Task: estimate the r2SCAN result for a-Nb0.6Al0.4O2.1 deposited on GaN (remark: a learned potential made the glass).
Answer: insulator density 3.451 g/cm³ and insulator's optical permittivity 3.297

Q: What does r2SCAN give for orthorhombic Zn4AuTi5 (Pmmm)?
A: The states at the Fermi level is 0.51 per eV per atom.

Task: estimate the r2SCAN result for the 193Ir Mössbauer spectrum of LaIrSi (P4/nmm).
Answer: quadrupole splitting (Ir) -2.44 mm/s, field gradient Vzz (Ir) -15.8 ×10²¹ V/m² and field gradient's asymmetry (Ir) 0.00

Task: estimate the r2SCAN with HSE06 band edges result for W_Ta in triclinic Ta3Bi7O18 (P1) (Wyck. 1a, frac. coords. 0.83 0.65 0.79, most defect-favoring growth limit).
Answer: formation energy with Fermi level in mid gap -0.02 eV

Q: What does r2SCAN + spin-orbit coupling give for orthorhombic RuNi5 (Pmmn)?
A: The magnetic anisotropy constant is 0.040 MJ/m³ and the magnetic anisotropy energy is 0.0028 meV per magnetic atom.

Q: What does r2SCAN give for rhombohedral Pu3Li4S8 (R-3m)?
A: The site moments (Pu) is 4.03 μB.

Task: estimate the r2SCAN with HSE06 band edges result for Sn on Bi's site in Bi2CuSbO6 (P21/c) (in the growth that favours it most).
Answer: formation energy with Fermi level at valence band top (charge +1) 0.20 eV

Task: estimate the r2SCAN + spin-orbit coupling result for monoclinic Mn2CoTe4 (C2/m).
Answer: orbital moments (spins along [1 0 0.90], Mn) 0.038 μB and orbital moments (spins along [0.03 0 1], Mn) 0.047 μB

Q: What does r2SCAN give for monoclinic Zn2CoY8 (C2/m)?
A: The Curie Weiss temperature is 153 K and the fastest magnon speed is 26 km/s.

Task: estimate the HSE06 result for Ni_i in melt-quenched amorphous Nb–O (28.6 at.% Nb and 71.4 at.% O) (⟨…⟩ over sites) (remark: this method missed its lab check; a learned potential made the glass; only 1 of 6 sites gave a value).
Answer: vertical level above valence band (charge +3 to +4) -0.45 eV and vertical level below conduction band (charge +3 to +4) 4.69 eV

Q: What does r2SCAN+rVV10 give for a random solid solution of Mn0.25Pb0.75Se (Fm-3m)?
A: The net spin moment is 0.00 μB/atom.

Task: estimate the r2SCAN+rVV10 result for rhombohedral Sb4Te2S (R-3m).
Answer: field gradient Vzz (Te) 0.39 ×10²¹ V/m² and field gradient's asymmetry (Te) 0.00

Task: estimate the r2SCAN with HSE06 band edges result for interstitial Y in orthorhombic Y2W3O12 (Pbcn) (in the growth that favours it most) (remark: further charges may be stable).
Answer: formation energy with Fermi level at valence band top (charge +1) 1.45 eV

Task: estimate the HSE06 result for Cl_O in orthorhombic SrVO5SeF (Pbca) (Wyckoff site 8c, atomic coordinates 0.13, 0.61, 0.39).
Answer: transition level below conduction band (0/-1) 0.99 eV

Q: What does HLE17 give for orthorhombic Th2Se5 (Pbcn) (r2SCAN-optimized structure)?
A: The computed band gap is 0.86 eV.

Task: estimate the r2SCAN result for triclinic Os2RbO8 (P-1).
Answer: spin wave stiffness 132 meV Å² and exchange stiffness 0.30 pJ/m

Q: What does r2SCAN+rVV10 with HSE06 band edges give for Gd_Cd in monoclinic Zn2CdTe3 (Cc) (at the allowed chemical potentials that minimize its formation energy) (remark: further charges may be stable)?
A: The formation energy with Fermi level at valence band top (charge +1) is 0.52 eV, the formation energy with Fermi level at valence band top (charge -1) is 4.36 eV and the formation energy with Fermi level at valence band top (charge -2) is 7.07 eV.

Task: estimate the r2SCAN+rVV10 result for the 197Au Mössbauer effect in monoclinic AuBaN (C2/m).
Answer: quadrupole splitting (Au) 1.99 mm/s, field gradient Vzz (Au) 18.6 ×10²¹ V/m² and field gradient's asymmetry (Au) 0.22

Q: What does r2SCAN give for hexagonal KPuO5C (P6_3/mmc) (at T = 300 K)?
A: The lattice thermal conductivity (a) is 3.5 W/(m K), the lattice thermal conductivity (b) is 3.5 W/(m K) and the lattice thermal conductivity (c) is 1.2 W/(m K).

Task: estimate the evGW0 result for trigonal Ag2RbSbS4 (P3_221) (after r2SCAN+rVV10 structural relaxation).
Answer: computed least direct gap 2.44 eV

Task: estimate the r2SCAN result for tetragonal Ir2La3B2N3 (I4/mmm).
Answer: quadrupole coupling size (B) 1.17 MHz and highest NQR line (B) 0.587 MHz

Task: estimate the r2SCAN + spin-orbit coupling result for tetragonal PtNi (P4/nmm).
Answer: magnetic anisotropy constant 3.18 MJ/m³, magnetic anisotropy energy 0.52 meV per magnetic atom, magnetic anisotropy field 17 T, magnetic hardness parameter 4.32 and bound on the energy product 43 kJ/m³

Q: What does r2SCAN + spin-orbit coupling give for hexagonal Fe3LaSi2 (P6_3/mmc)?
A: The magnetic anisotropy constant is -0.54 MJ/m³ and the magnetic anisotropy energy is -0.11 meV per magnetic atom.

Task: estimate the DD-RSH-CAM result for O vacancy in BaSb2O6 (P-31m) (remark: further charges may be stable).
Answer: transition level below conduction band (0/-1) 0.76 eV and transition level below conduction band (-1/-2) 0.55 eV